{"formula": "B2MoNb2W", "sg": "Pm, monoclinic", "xc": "PET-MAD-S 1.6 (machine-learned potential)", "E_mix (ref. NbMoB and NbWB, both Cmcm) [meV atom⁻¹]": -2.005}